DFT results

Ni2Rh2Pd in #71
functional: HSEsol
volume: 12.9 Å³/atom